Computed values

1. ordered Mg<sub>0.25</sub>Zn<sub>0.75</sub>S [Pmm2]: DFT (r2SCAN) energy of formation -1.2 eV per atom
2. Zr6HfAl [P-6m2], on the lattice of Ti6HfAl: DFT (PBEsol) density of states within about 0.2 eV of the Fermi level 0.584 states/eV per atom
3. KCu<sub>2</sub>As<sub>2</sub> [I4/mmm]: DFT-LDA (remark: doubtful: it includes the strain energy of another functional's geometry) energy of formation -0.2 eV per atom
4. AgGaCl<sub>4</sub> [I-4]: MACE-MPA-0 (machine-learned potential) lowest optical phonon at the zone centre (negative if imaginary) 30.00 cm⁻¹
5. In4S4TeSe [Imm2]: r2SCAN+D3(BJ) mean electron mass 0.26 electron masses
6. BaSr<sub>2</sub>Hf<sub>3</sub>O<sub>9</sub> [P4/mmm]: MACE-MPA-0+D3(BJ) (machine-learned potential) (remark: without LO-TO splitting) top optical phonon 823 cm⁻¹
7. Pt<sub>3</sub>Ag<sub>5</sub> [R-3m]: DFT (r2SCAN) resistivity from phonons at 300 K (in the basal plane) 5.475 μΩ cm, resistivity from phonons at 300 K (along c) 5.484 μΩ cm, electron-phonon coupling constant λ 0.164, electrons' mean free path at 300 K 22.56 nm
8. WPt [Pmma]: DFT-LDA volume 15 Å³ per atom
9. Mn<sub>5</sub>Fe<sub>3</sub>N<sub>2</sub> [I4/mmm]: DFT-LDA density of states within about 0.4 eV of the Fermi level 0.921 states/eV per atom, spin polarisation near the Fermi level -14.01 %, largest spin moment on one atom 2.966 μB
10. rock-salt CaO [Fm-3m], +1.5% shear, axes [110] and [001]: PET-OMAD-S (machine-learned potential) energy relative to the unstrained cell 0.699 meV/atom, shear stress 1.104 GPa
11. MgCu<sub>2</sub>Se<sub>2</sub> [P-3m1]: SevenNet-0 (machine-learned potential) lowest optical phonon at the zone centre (negative if imaginary) 72.31 cm⁻¹
12. MgCu2Sn [P4/mmm]: DFT-LDA calculated band gap 0.0 eV
13. ordered Cs<sub>0.5</sub>Rb<sub>0.5</sub>H [R3m]: hybrid DFT (HSE06) volume 30 Å³ per atom
14. ordered In<sub>0.75</sub>Ga<sub>0.25</sub>Te<sub>0.25</sub>S<sub>0.75</sub> [Pm], (001) plane strained biaxially by +1.5%, remaining dimensions unchanged: revM06 calculated smallest direct gap 3.415 eV
15. Ag2AlGaS4 [I-4]: r2SCAN+D3(BJ)-ATM energy of formation -0.8 eV per atom
16. SrCa<sub>2</sub>Sb<sub>2</sub> [P-3m1]: DFT (r2SCAN) bulk modulus 33 GPa
17. Pb<sub>3</sub>SnSe<sub>3</sub>Te [R3m], (0001) plane strained biaxially by -3%, remaining dimensions unchanged: PET-OMat-S (machine-learned potential) lowest optical phonon at the zone centre (negative if imaginary) 39.72 cm⁻¹
18. TaW [Cmme]: hybrid DFT (HSE06) density of states within about 0.2 eV of the Fermi level 0.546 states/eV per atom, mean Fermi velocity 7.405 10⁵ m/s
19. InB<sub>4</sub>N<sub>5</sub> [I-4m2]: SG4 (remark: doubtful) mean electron mass 5.76 electron masses
20. TiSnS<sub>4</sub> [I-4]: DFT (r2SCAN) mean electron mass 0.68 electron masses
21. AuSbAs [P3m1]: DFT (r2SCAN) (remark: doubtful) mean Fermi velocity 10.21 10⁵ m/s
22. FeMo<sub>5</sub>Ge<sub>2</sub> [P-4m2]: PET-OMat-S (machine-learned potential) bulk modulus 220 GPa
23. Rh2Fe3 [I4/mmm]: DFT (r2SCAN) density of states within about 0.2 eV of the Fermi level 0.654 states/eV per atom, spin polarisation near the Fermi level -67.45 %, largest spin moment on one atom 3.432 μB
24. Pt<sub>2</sub>CoNi [C2/m]: MS0 net moment 0.8 μB per atom